Formula; Symmetry; Case; Method; Result
2H-tin(IV) sulfide; #164; (0001) biaxial strain, ε = -1.2%; PBE+D3(BJ); "strain-induced change in total energy 3.153 meV atom⁻¹; average in-plane stress (tensile positive) -1.853 GPa"
tungstic oxide (WO3); #63; -3% [100] uniaxial strain; MACE-MPA-0 (machine-learned potential); "strain-induced change in total energy 7.575 meV atom⁻¹; uniaxial stress (+ tensile, − compressive) -5.577 GPa"
zinc metasilicate (ZnSiO3); #12; +1% [010] uniaxial strain; MACE-MPA-0 (machine-learned potential); "strain-induced change in total energy 0.817 meV atom⁻¹; uniaxial stress (+ tensile, − compressive) 2.613 GPa"
ordered CsCl0.5Br0.5; #123; (001) biaxial strain, ε = +3%; MACE-MPA-0 (machine-learned potential); "strain-induced change in total energy 7.252 meV atom⁻¹; average in-plane stress (tensile positive) 0.924 GPa"